According to r2SCAN, Na5V3O8 in P1, #1 has a density of 3.86 g/cm³, an energy above competing phases of 90 meV/atom and a cohesive energy of 4.91 eV/atom. At the r2SCAN level, LaPdCu in P6_3/mmc, #194 shows a density of 7.92 g/cm³, an energy above competing phases of 16 meV/atom, a cohesive energy of 4.54 eV/atom and a states at Fermi level of 0.62 per eV per atom. According to r2SCAN, Pb(OH)I in C2/m, #12 has a computed least direct gap of 2.72 eV. At the PBE level, YCr4Al8 in I4/mmm, #139 shows a largest atomic moment of 2.02 μB, a magnetisation of 0.00 T, a size of the spin polarisation at Fermi level of 0.0 % and a lead of parallel spins over the best other order of -76 meV per magnetic atom. According to r2SCAN, Li2BeSiO4 in I-4 has a bulk modulus of 118 GPa. According to r²SCAN+U, La2CoCrO6 in P-1, #2 has a density of 6.77 g/cm³. According to PBE, UPtAu4 in F-43m has a computed band gap of 0.00 eV. At the r2SCAN level, SrNi5GeSi2 in Cmcm, #63 shows a net magnetic moment of 0.00 μB per atom. At the PBE level, Ce2Ti3Si4 in P2_1/c, #14 shows a density of 5.39 g/cm³, an energy above competing phases of -8 meV/atom, a cohesive energy of 5.50 eV/atom and a states at Fermi level of 1.07 per eV per atom. According to r2SCAN, NaGe2N3 in Cc, #9 has a computed band gap of 1.95 eV. At the r²SCAN linear response level, TiCl2 in R-3m, #166 (transition: Néel) shows a Curie-Weiss temperature by linear response of -275 K. According to r²SCAN+rVV10, Eu2I3Br in Pmc2_1, #26 has a bulk modulus of 27 GPa.